Calculated properties

Crystal  Space group  Functional  Result  experimental value
WRh  Pmma, orthorhombic  r2SCAN  density 16.29 g/cm³; energy above competing phases 55 meV/atom; cohesive energy 6.85 eV/atom; states at Fermi level 0.69 per eV per atom  -
La3ScAl8  R3m, rhombohedral  r2SCAN  density 4.39 g/cm³; energy above competing phases 38 meV/atom; cohesive energy 4.22 eV/atom; states at Fermi level 0.70 per eV per atom  -
GdAgTe2  P-42_1m, tetragonal  r2SCAN+rVV10  density 7.25 g/cm³; energy above competing phases 1 meV/atom; cohesive energy 4.18 eV/atom  GdAgTe2 (tetragonal, GdAgTe2 type): density = 7.02 g/cm³ (X-ray)
Y5Mo2O12  C2/m, monoclinic  r2SCAN  density 5.50 g/cm³; energy above competing phases -34 meV/atom; cohesive energy 6.82 eV/atom  -
Sc4Ag3Zn  P4/mmm, tetragonal  r2SCAN  density 6.04 g/cm³; energy above competing phases 0 meV/atom; cohesive energy 3.58 eV/atom; states at Fermi level 0.66 per eV per atom  -
LuPd3  Pm-3m  r2SCAN  density 12.36 g/cm³; energy above competing phases -156 meV/atom; cohesive energy 5.08 eV/atom; states at Fermi level 0.50 per eV per atom  -
Li3Ti2V3O10  P-1, triclinic  r2SCAN+U  density 3.91 g/cm³; energy above competing phases 45 meV/atom  -
WO3  P4/nmm  r2SCAN  density 6.90 g/cm³; energy above competing phases 10 meV/atom; cohesive energy 6.43 eV/atom  WO3 (P21/c): density = 7.16 g/cm³ (crystalline, approximate), cohesive energy = 2439.8 kJ/mol, or 6.3217 eV per atom (enthalpy of atomisation at 298.15 K)